First-principles data

oxygen vacancy in amorphous indium–gallium–zinc oxide (In:Ga:Zn atomic ratio 1:3:2), 168-atom sample no. 1
functional: HSE06 (relaxed in HSE06) + transition-state theory with r2SCAN prefactors
remark: a learned potential made the glass; not checked against measurements; corrected for the glass's own relaxation
log10 defect diffusivity (cm²/s), 100 °C, E_F at conduction band minimum, trapping at q = 0: -23.0
log10 defect diffusivity (cm²/s), 200 °C, E_F at conduction band minimum, trapping at q = 0: -18.4
log10 defect diffusivity (cm²/s), 300 °C, E_F at conduction band minimum, trapping at q = 0: -15.5
log10 defect diffusivity (cm²/s), 400 °C, E_F at conduction band minimum, trapping at q = 0: -13.5

hydroxylated α-phase Al2O3(0001) at 15.3 bridging OH per nm², reaction O-H* + PCl3 → O-PCl2* + HCl (first ligand exchange), 1.37 nm² cell
functional: r2SCAN+rVV10
final-state P–O bond length (new bond): 1.54 Å

wurtzite GaN, F substituting for N complexed with H in an interstitial position, net spin 0 μB at charge +3 and 1 μB at charge +2
functional: DD-r2SCAN
remark: one charge is never the lowest (negative U); the pair isn't bound at some charges; such values missed their lab check
vertical photoionisation energy for electron release from charge state +2: 2.21 eV
photon energy of vertical emission on hole capture at charge +2, if radiative: 1.48 eV

oxygen interstitial close to the amorphous HfO2/amorphous In2O3 interface, 2.4 Å into the amorphous HfO2 from interface 1, bonded to 1 Hf + 2 O at charge +2, bonded to 2 Hf + 2 In at charge -2
functional: r2SCAN
remark: one site in one model; a metastable level in HSE06; the glass itself may hold the carrier; the defect moves or rebonds away from this site; the same calculation in HSE06 missed its lab check
(-1/-2) charge transition level above the a-In2O3 VBM: 0.40 eV

Y-doped wurtzite AlN with Y on 33.3% of cation sites, (0001) film at +3% biaxial strain, one quasi-random Al32Y16N48 cell, lowest unconstrained path found for polarization reversal in 48 formula units
functional: r2SCAN
remark: not checked against measurements
transition-state energy for polarization switching, relative to the initial polar state: 27.8 meV per formula unit

amorphous In-Ga-Zn-O (In:Ga:Zn = 4:1:1), O atom (neighbours In at 2.15 Å (which has 4 O), In at 2.22 Å (5 O), In at 2.27 Å (6 O), In at 2.31 Å (6 O); 2.85 Å from the defect) at an O vacancy with one H 2.9 Å away (charge 0; as H on metal; the missing O was bonded to 3 In and 1 Zn; the metals nearest to the vacant site are In at 2.1 Å, In at 2.2 Å, Zn at 2.3 Å, In at 2.3 Å and In at 3.6 Å)
functional: HSE06 on r2SCAN geometries
remark: a learned potential made the glass; it may ionize in a larger cell; this form is never the stable one in HSE06
s-channel spin population in the atom's projector augmented-wave sphere: 0.006 electrons
p-projected spin density integrated over the atomic PAW sphere: 0.047 electrons

adsorbate-free Ir (111) facet, C atom (bonded to 2 H, and to 2 Ir of the surface) of intact adsorbed CH2, coverage 0.98 per nm²
functional: r2SCAN on r2SCAN+rVV10 geometries
remark: at best metastable, as a reacted form is lower
net Bader charge of the carbon atom in the ground state: -0.30 e
Bader charge of C with the core hole (hole charge included): -1.04 e
screening electrons gained by the adsorbate with the core hole (Bader count, which overstates charge transfer): 1.01

OCH3-functionalized α-cristobalite SiO2(101) at 4.9 nm⁻², one impact of a neutral 25 eV Ar atom, incident along the normal, aimed at a point 0.1 Å from the highest Si atom, on a line that passes 1.24 Å from H 1.9 Å above the top and 1.33 Å from C 0.8 Å above the top, slab at 0 K, depths below the host's highest atom, negative above it
functional: r2SCAN molecular dynamics
remark: one trajectory, not a mean
projectile nearest-neighbour distance after 42.2 fs: 2.25 Å
projectile nearest-neighbour distance after 72.1 fs: 2.31 Å
projectile nearest-neighbour distance after 111.7 fs: 2.34 Å
projectile nearest-neighbour distance after 189.6 fs: 2.84 Å
projectile nearest-neighbour distance after 250 fs: 3.28 Å

gaseous CoBr(CO)2, name: bromodicarbonylcobalt
functional: G0W0@ωB97X-D3(BJ)//ωB97X-D3(BJ)
remark: not checked against measurements
ionization energy of occupied level 1, counted from the highest, degenerate levels grouped: 9.0 eV
ionization energy of occupied level 2, counted from the highest, degenerate levels grouped: 9.0 eV
ionization energy of occupied level 3, counted from the highest, degenerate levels grouped: 9.4 eV
ionization energy of occupied level 4, counted from the highest, degenerate levels grouped: 9.5 eV
ionization energy of occupied level 5, counted from the highest, degenerate levels grouped: 9.8 eV
ionization energy of occupied level 6, counted from the highest, degenerate levels grouped: 9.9 eV

N3≡Ga• dangling bond near the SiO2/Al0.25Ga0.75N polar-face interfaces, 0.6 Å into the Al0.25Ga0.75N from interface 1, the metal face, (0001), of Al0.25Ga0.75N against SiO2, total charge 0, reaction: Ga• + HF → Ga-F + H
functional: r2SCAN
remark: one path at one site in one model; not checked against measurements
reaction energy at infinite separation of reactants and products: 0.50 eV

adsorbed SiH3 on tetragonal WSi2(112) (Si termination, 12.9 O/nm² preadsorbed), 1.24 nm² cell
functional: optB88-vdW//rev-vdW-DF2
remark: the same calculation in rev-vdW-DF2 missed its lab check on clean surfaces; the surface itself rearranges; may include a further rebuilding of the surface
formation energy relative to SiH4(g) and H2(g): -0.34 eV

CuAu-I Ga0.5Al0.5As, Rh substituting for Al, an ordered alloy
functional: HSE06
minimum Rh–As interatomic distance in charge state -1: 2.43 Å
off-centre displacement of the Rh atom at charge -1: 0.02 Å
minimum Rh–As interatomic distance in charge state -2: 2.41 Å
off-centre displacement of the Rh atom at charge -2: 0.18 Å

hydroxylated (001) face of anatase-phase TiO2 bearing 4.7 terminal OH groups per square nanometer, C atom (in C11H19O2Ti; bonded to 3 H and C; 4.4 Å above the adsorbate-free surface's top heavy atom; one of 3 alike) of the adsorbed product of the step O-Ti(C5Me5)(OMe)2* + H2O → O-Ti(C5Me5)(OH)(OMe)* + MeOH (earlier: Ti(C5Me5)(OMe)3 binds at O-H and loses OMe as MeOH), coverage 0.78 per nm²
functional: r2SCAN+rVV10
remark: the real surface's full reconstruction is left out; the product may have lower forms
length of the C–H bond: 1.09 Å
d_C-C: 1.49 Å

gas-phase dissociative ionization e⁻ + Co(NH2)(cod) → Co(NH2)⁺ + cod + 2 e⁻, cod: 1,5-cyclooctadiene
functional: PBE0-D3(BJ)//ωB97X-D3(BJ)
remark: not checked against measurements
thermochemical threshold E_th(0 K): 9.26 eV

Pt(CH3)2(cod)(g) + SiH(CH3)3(g) → PtH(CH3)(cod)(g) + Si(CH3)4(g), cod: 1,5-cyclooctadiene
functional: PW6B95-D3(BJ)//ωB97X-D3(BJ)
remark: not checked against measurements; part of the path wasn't followed, so the barrier may be higher
enthalpy of the singlet transition state for step 2 of 2 relative to the separated reactants at 298 K: 76.1 kJ mol⁻¹

zinc-blende ZnS (No. 216), Ag substituting for Zn
functional: r2SCAN with HSE06 band edges
remark: a further charge may be stable; this method missed its lab check
upper limit of the stable charge-state range: 0.00 e
lowest stable net charge: -1 e

SiBrCl2* dissociation into SiBrCl* + Cl* on ScSi(010) (Sc/Si termination, c < a < b setting)
functional: harmonic transition-state theory on optB88-vdW//rev-vdW-DF2
remark: the same calculation in rev-vdW-DF2 missed its lab check on barriers; the barrier may be too low, as DFT didn't follow the whole path
decadic logarithm of the forward rate coefficient in s⁻¹ at 200 °C: 11.7
decadic logarithm of the forward rate coefficient in s⁻¹ at 300 °C: 11.8
decadic logarithm of the forward rate coefficient in s⁻¹ at 400 °C: 11.9
log₁₀(k_−1/s⁻¹), reverse step, per site with θ = 1 for each reacting adsorbate, T = 300 °C: 0.7

amorphous InGaZnO4 (cooled at 3 K/ps), In atom (with a share of the trapped electrons; neighbours O at 2.18, 2.29, 2.35 and 2.51 Å; nearest metal Zn at 2.63 Å; 2.6 Å from the defect) at interstitial H (charge -1; as a hydroxyl; nearest metals Zn at 2.5 Å, In at 2.5 Å, Zn at 2.5 Å, In at 2.6 Å and Zn at 2.6 Å)
functional: LAK on r2SCAN geometries
remark: such values missed their lab check, which had only other elements; a learned potential made the glass; it may ionize in a larger cell; metals trap two of the electrons, and in HSE06 such forms are almost never as stable as charge +1; includes a lasting rearrangement of the glass
nuclear quadrupole interaction constant C_Q(¹¹⁵In): -365 MHz
quadrupolar asymmetry parameter η_Q: 0.50

cubic BP (No. 216), cleavage along the (111) plane, cut between atomic planes 1.96 Å apart, with B outermost on one side and P on the other, reconstructed in a cell of 3.21 × 5.55 Å
functional: r2SCAN
remark: not checked against measurements; may depend on the slab's thickness
relaxed work of separation W_sep for the lowest-energy structure found with r2SCAN (both surfaces combined): 4.74 J m-2

c-Si, substitutional Pt complexed with substitutional Se, net spin 1 μB at charge +1 and 2 μB at charge 0
functional: DD-r2SCAN + one-dimensional multiphonon theory with HSE06 coupling
remark: the spin is unsure; from an extrapolated curve; other routes probably dominate; such values missed their lab check badly, and real capture can be far faster
direct multiphonon electron capture cross-section at room temperature, charge state +1: 1.5e-17 cm²
direct non-radiative multiphonon capture cross-section for holes at room temperature, defect initially in charge state 0: 2.2e-21 cm²

amorphous In-Ga-Zn-O (In:Ga:Zn = 3:1:1), O atom (of a hydroxyl; neighbours In at 2.20 Å (which has 5 O), In at 2.22 Å (5 O), In at 2.40 Å (6 O); H at 1.003 Å; 1.0 Å from the defect) at interstitial H (charge +1; as a hydroxyl; nearest metals In at 2.6 Å, Ga at 2.7 Å, In at 2.7 Å, In at 2.8 Å and In at 2.8 Å)
functional: LAK on r2SCAN geometries
remark: such values missed their lab check; a learned potential made the glass; the sign means little, as η is near 1
¹⁷O quadrupolar coupling constant C_Q: -3.65 MHz
quadrupolar asymmetry parameter η_Q: 0.87

As_Ga defect near the Al2O3-on-In0.5Ga0.5As(110) interface, 9.1 Å into the In0.5Ga0.5As from interface 2, the lower (110) face of In0.5Ga0.5As against Al2O3, at a site bonded to 4 As
functional: HSE06
remark: one site in one model; one charge is only metastable; this method missed its lab check
defect level above the In0.5Ga0.5As VBM for a change of charge from +1 to 0 with atoms frozen in the initial-state geometry: 0.68 eV
E_relax after vertical transition (+1 → 0): 0.14 eV
defect level above the In0.5Ga0.5As VBM for a change of charge from 0 to +1 with atoms frozen in the initial-state geometry: 0.39 eV
E_relax after vertical transition (0 → +1): 0.14 eV
configuration-coordinate difference ΔQ between the +1 and 0 charge states: 2.5 amu^½ Å

hafnon (HfSiO4), Co in an interstitial position, in the growth that favours it most, with chemical potentials relative to the elements of 0 eV for Co
functional: r2SCAN with HSE06 band edges
remark: a lower state may be missing; not checked against measurements
ΔE_f(q = +2) with the Fermi energy at the VBM: -3.23 eV
ΔE_f(q = +1) with the Fermi energy at the VBM: -0.39 eV
ΔE_f(q = 0) with the Fermi energy at the VBM: 4.83 eV
ΔE_f(q = -1) with the Fermi energy at the VBM: 10.35 eV
ΔE_f(q = -2) with the Fermi energy at the VBM: 16.77 eV
ΔE_f(q = -3) with the Fermi energy at the VBM: 23.08 eV

InP (No. 216), ordered Ge-for-In substitution (1 per 8 In sites), neutral In7GeP8 cell of symmetry F-43m, in shear on (111) along [11-2], other stresses relaxed
functional: PBEsol
Cauchy shear stress τ under 1.4% shear deformation: 0.28 GPa
Cauchy shear stress τ under 3.5% shear deformation: 0.67 GPa
Cauchy shear stress τ under 7% shear deformation: 1.23 GPa
Cauchy shear stress τ under 10.5% shear deformation: 1.64 GPa
Cauchy shear stress τ under 14% shear deformation: 1.98 GPa
Cauchy shear stress τ under 17.5% shear deformation: 2.30 GPa